Calculated properties

Calculations on Zr4CO (space group P2/m) with MS0 yield a volume of 17 Å^3/atom.